Calculated properties

## Cs2Sn2PSb (space group P3m1)
optB86b-vdW results
remark: doubtful: it includes the strain energy of another functional's geometry
enthalpy of formation: -0.38 eV/atom

## ZrSn2Se6 (space group C2/m)
r2SCAN results
remark: doubtful: it includes the strain energy of another functional's geometry
enthalpy of formation: -0.76 eV/atom

## Ti5NbC3N3 (space group P3m1)
r2SCAN+SOC results
enthalpy of formation: -1.44 eV/atom

## Ir2B (space group P63/mmc)
r2SCAN+SOC results
enthalpy of formation: -0.13 eV/atom

## Cu5Ga (space group Cmmm)
LDA results
remark: doubtful: it includes the strain energy of another functional's geometry
enthalpy of formation: -0.07 eV/atom

## Ba2SrIn3Sn3H3 (space group R3)
PBEsol results
enthalpy of formation: -0.49 eV/atom

## Al4Sn2TeS (space group I-4)
HSE06 results
enthalpy of formation: -0.25 eV/atom

## Ti2TaC2 (space group C2/c)
r2SCAN results
enthalpy of formation: -0.86 eV/atom